## reaction CF3C(O)2CHC(CF3)O* → hfac* + O* on Rh(111), hfac: hexafluoroacetylacetonate
optB88-vdW//rev-vdW-DF2 results
remark: not checked against measurements
surface reaction energy ΔE, each adsorbate in its own cell: -0.79 eV

## P replacing Ti at the coherent interface between C54-TiSi2(001) and O-terminated α-quartz SiO2(0001), one solute atom per 0.59 nm², matched at 1:1 surface cells, rotated by 0.1°, SiO2 strained by -2.9% and -3.4%, with a the shortest axis and c the longest
r2SCAN results
remark: not checked against measurements; an idealized interface, with no sites tried inside the SiO2; the host has moments that may be an artifact; the conductor would break within itself first; the fracture surfaces are metastable; the bare oxygen-rich face may have a lower form
energy to move a solute from a substitutional site in bulk TiSi2 to the TiSi2 fracture surface (negative if bound): -5.71 eV

## NbP (I41md), free-standing (100) slab, 0.67 nm thick,, 4 atomic layers, 300 K, current along [001]
PBEsol + non-self-consistent spin-orbit coupling on rescaled r²SCAN geometries results
remark: not checked against measurements
Sharvin conductance per unit width: 2.30 G₀/nm
Sharvin conductance per unit area: 0.268 ×10¹⁵ S/m²
ballistic G/A as a fraction of the bulk value: 10.7
electrical conductivity normalized to the bulk value for the same constant relaxation time: 9.45

## free-standing wz-ZnO(10-10) (bulk space group P6_3mc, thickness of 6 cation layers), at -2% biaxial strain, bare
r²SCAN+rVV10 results
remark: not checked against measurements
mean cation Bader charge Q_B in cation layer 1 from the surface, averaged over the upper and lower faces: 1.24 e
mean cation Bader charge Q_B in cation layer 2 from the surface, averaged over the upper and lower faces: 1.26 e
mean cation Bader charge Q_B in cation layer 3 from the surface, averaged over the upper and lower faces: 1.27 e

## amorphous In-Ga oxide (In:Ga = 1:1), Ga atom (bonded to 5 O; 2.76 Å from the defect) at interstitial H (charge -1; as H on metal; nearest metals Ga at 1.6 Å, Ga at 2.0 Å, Ga at 2.8 Å, In at 3.2 Å and In at 3.2 Å)
LAK on r²SCAN geometries results
remark: such values missed their lab check; a learned potential made the glass; usually not the lowest form at this charge
⁷¹Ga C_Q: -13.2 MHz

## cluster of 4 Co atoms on TiN(111) where the next N layer is replaced in full by O, lowest form found, unreacted with the surface
r²SCAN+rVV10 results
remark: this method missed its lab check; an idealized termination; the reference is hcp Co, though this method puts fcc lower
ΔE per atom relative to bulk metal: 1.89 eV

## amorphous In-Zn oxide (In:Zn = 1:1), O atom (neighbours In at 2.09 Å (which has 4 O), In at 2.12 Å (5 O), In at 2.19 Å (6 O), Zn at 2.30 Å (5 O); 2.5 Å from the defect) at interstitial H (charge -1; as H on metal; nearest metals In at 2.0 Å, In at 2.0 Å, Zn at 2.8 Å, In at 2.9 Å and In at 3.8 Å)
r2SCAN results
remark: not checked against measurements; a learned potential made the glass; usually not the lowest form at this charge; without the cell's charged background, about 0.2 eV higher per unit of positive charge; with the core hole its sign may differ
O 1s binding energy shift in the initial-state approximation, relative to the O mean in the pristine film: -0.44 eV
ΔE_B(O 1s, initial state) with respect to the same site in the defect-free cell: -0.51 eV

## the aqueous cleavage of the Si-N bond of Si(NH2)3-NHSiH3 (a cluster model of silicon nitride) by water (helped by NH4⁺), 3 further explicit waters, etchant at 1 mol/L, associative path
PBE0-D3(BJ)/SMD//B3LYP-D4 results
remark: this method missed its lab check
ΔG‡ of TS4 (H transfer) measured from the separated reactants at 25 °C: 8.7 kJ/mol
ΔG for forming the fourth intermediate, an adduct, from the isolated reactants at 25 °C: 5.3 kJ/mol
TS5 Gibbs free energy w.r.t. reactants at infinite separation (H transfer, 25 °C): 12.5 kJ/mol
Gibbs energy change from the separated reactants to the fifth intermediate (adduct) at 25 °C: 1.7 kJ/mol
TS6 Gibbs energy vs. free reactants (Si-N bond rupture, 25 °C): 7.6 kJ/mol
Gibbs free energy of the product complex relative to the separated reactants at 25 °C: -70.1 kJ/mol

## gaseous InCl2(SMe)
PBE0-D3(BJ) results
magnitude of the dipole moment: 2.68 D
highest occupied molecular orbital (HOMO) energy: -7.65 eV
theoretical H-L gap: 5.31 eV
ZPE correction to the electronic energy: 108.0 kJ/mol
molar entropy under standard conditions of pressure, 298 K: 397 J/(mol K)
strongest IR band position (harmonic): 376 1/cm

## monoclinic ZrO2 (P21/c), Ga on Zr's site
r²SCAN with HSE06 band edges results
remark: the host's gap may be too narrow; the carriers probably lie mostly on the host's atoms; this method missed its lab check
(-1/+1) level relative to the valence band maximum: 1.02 eV
(-1/+1) level's depth below the conduction band minimum: 4.18 eV

## clean Pt(111) surface, one impact of a neutral 14.3 eV Xe atom, incident at 45° from the normal, on a line that passes 0.92 Å from Pt at the top and 1.05 Å from Pt at the top, slab at 0 K
r²SCAN molecular dynamics results
remark: not checked against measurements; one trajectory, not a mean
KE of reflected Xe: 6.53 eV
final-to-initial energy ratio of scattered Xe: 45.7 %
angle of reflection θ_r of Xe relative to the normal: 52 deg
angular deflection of the scattered xenon from its initial direction: 83 deg

## reaction 2 RuSi(s) + SiH4(g) → Ru2Si3(s) + 2 H2(g)
optB88-vdW//rev-vdW-DF2 results
remark: not checked against measurements
ΔE_rxn (electronic): -0.82 eV
Δ_rG at 200 °C, p_i = 1 bar for every gas: -1.30 eV
Δ_rG at 300 °C, p_i = 1 bar for every gas: -1.39 eV
Δ_rG at 400 °C, p_i = 1 bar for every gas: -1.49 eV

## wurtzite CdSe, arsenic in an interstitial position (As_i)
r²SCAN+rVV10 results
remark: this charge state isn't settled
nearest-neighbour As–Se distance, charge state +3: 2.50 Å
nearest-neighbour As–Cd distance, charge state +1: 2.46 Å
nearest-neighbour As–Se distance, charge state 0: 2.41 Å
nearest-neighbour As–Se distance, charge state -1: 2.39 Å

## 5-atom Ti cluster on the Ta(110) surface, lowest form found, unreacted with the surface
r²SCAN+rVV10 results
remark: this method missed its lab check
binding energy per atom relative to isolated adatoms (positive = bound): 0.29 eV
E_detach (one atom to an isolated adatom): 0.42 eV
ΔE per atom relative to bulk metal: -0.03 eV
binding energy per atom relative to free atoms (positive = bound): 4.91 eV
fragmentation energy, N → 3 + 2 atoms, both fragments adsorbed: 0.62 eV

## non-polar orthorhombic (Pbcn) HfO2 with uncompensated vacancies on 6.25% of the O sites, stress-free, Hf32O60 cell
r²SCAN+rVV10 results
average Bader charge of Hf: 2.57 e
average Bader charge of O: -1.37 e

## cubic BN, aluminum in an interstitial position (Al_i)
r²SCAN with HSE06 band edges results
remark: a lower state may be missing; the guest may have taken a host atom's site; such peaks were too low in GaN
luminescence band maximum for radiative capture of a hole by the defect with charge 0: 2.41 eV

## gaseous SiMe2(OSiH3), name: dimethyl(siloxo)silicon
binary-encounter-Bethe (BEB) theory on Hartree-Fock orbitals with an ωB97M-V threshold results
remark: not checked against measurements
total electron-impact ionization cross section at 8 eV: 0.134 Å²
total electron-impact ionization cross section at 10 eV: 0.492 Å²
total electron-impact ionization cross section at 12 eV: 0.822 Å²
total electron-impact ionization cross section at 15 eV: 1.92 Å²
total electron-impact ionization cross section at 20 eV: 5.16 Å²
total electron-impact ionization cross section at 30 eV: 9.86 Å²

## sapphire (Al2O3), carbon–vacancy complex (C_Al–Vac_Al), charge +1, spin 3/2, about C1 symmetry, nucleus: Al with 6 O at 1.83 to 1.98 Å, 1.87 Å from the atom with the most spin
DD-PBE0 on HSE06 geometries results
remark: a state with opposed spins is lower; the ground state is unsure; the isotropic part lacks core polarization
²⁷Al isotropic hyperfine coupling constant: -9.01 MHz
axial part b of the aluminum-27 hyperfine interaction (A∥ = A_iso + 2b): 0.40 MHz

## CH3CO on the (321) surface of molybdenum
rev-vdW-DF2 results
net charge of the adsorbed species by Bader analysis: -1.02 e
Δφ on adsorption at 1.11 nm² per adsorbate: -0.12 eV
highest adsorbate normal-mode frequency (harmonic approximation): 3017 1/cm

## sinoite (Si2N2O), vacancy–hydrogen complex (Vac_N–H_i), charge -1, spin 1/2, about C1 symmetry, nucleus: N with 3 Si at 1.71 to 1.81 Å, 1.81 Å from the atom with the most spin
r²SCAN on HSE06 geometries results
remark: this charge is never the stable one
¹⁴N NQCC: -2.13 MHz
integrated spin magnetization in the atom's Voronoi volume: 0.059 electrons

## aqueous conversion of [Cu(NO2)(H2O)3] (roughly tetrahedral, singlet, ligand bound by 1 N) to [Cu(NO2)(H2O)2] (T-shaped, singlet, ligand bound by 1 N), balanced by liquid water; ligand, in any protonation state: nitrite
ωB97M-V/SMD//B3LYP-D4 with no outer waters results
remark: not checked against measurements
Gibbs energy change under standard-state conditions at 25 °C: -2.9 kJ/mol

## the third intermediate in the aqueous cleavage of the Si-Sn bond of SiH3-SnH3 (a cluster model of SiGeSn) by HF2⁻, 3 further explicit waters, etchant at 1 mol/L, associative path; at this point: with the bond broken and a new group on the center
ωB97M-V/SMD//B3LYP-D4 results
charge of the central Si in Knizia's intrinsic atomic orbital scheme: 1.10 e
leaving-tin IAO charge: -0.19 e

## near-interfacial H_i defect in an a-SiO2/a-InGaZnO4 stack, 5.7 Å into the amorphous SiO2 from interface 1, bonded to 1 O at charge +1, bonded to 1 Si at charge -1
HISS results
remark: one site in one model; a metastable level in HSE06; includes a wider rearrangement of the stack; its depth differs with its charge; the same calculation in HSE06 missed its lab check
trap energy E_T − E_V for the 0/-1 transition, with respect to the a-InGaZnO4 valence band: 2.77 eV

## Cu2O(100) with 5.6 bridging OH per nm² (a model of copper's native oxide), dicarbonyl(methylcyclopentadienyl)(nitrosyl)molybdenum adsorbed, 1.43 nm² cell
transition-state theory on optB88-vdW//r²SCAN+rVV10 results
remark: not checked against measurements
Arrhenius parameter E_a of molecular desorption at 250 °C: 0.83 eV
log10[k_des,mol (s⁻¹)] at 150 °C: 8.1
log10[k_des,mol (s⁻¹)] at 250 °C: 10.0
log10[k_des,mol (s⁻¹)] at 350 °C: 11.3
log10[k_des,mol (s⁻¹)] at 450 °C: 12.2